At the HISS level, a V_O–H complex near the a-HfO₂/1L-MoS₂ interface (1.1 Å into the a-HfO₂ from interface 1) (remark: one site in one model; one charge is only metastable; the passivant doesn't stay bonded at the defect; includes a wider rearrangement of the stack; the same calculation in HSE06 missed its lab check) shows an energy separation from the monolayer MoS₂ VBM up to the (+3/+2) transition level of 6.60 eV, an energy separation from the monolayer MoS₂ VBM up to the (+3/+1) transition level of 2.51 eV and an energy separation from the monolayer MoS₂ VBM up to the (+2/+1) transition level of -1.58 eV.

According to TASK, an S vacancy near the interface of amorphous Al2O3 on monolayer MoS2 (1.5 Å into the monolayer MoS2 from interface 1, at a site bonded to 3 Mo) (remark: one site in one model; a broken-symmetry spin state; the same calculation in HSE06 missed its lab check) has an energy separation from the monolayer MoS₂ VBM up to the (0/-1) transition level of 1.44 eV.

According to TASK, interstitial H near the interface of amorphous SiO2 on monolayer MoS2 (0.4 Å into the monolayer MoS2 from interface 1, bonded to 1 O at charge +1, bonded to 1 S at charge -1) (remark: one site in one model; the same calculation in HSE06 missed its lab check) has an energy separation from the monolayer MoS₂ VBM up to the (0/-1) transition level of 1.61 eV.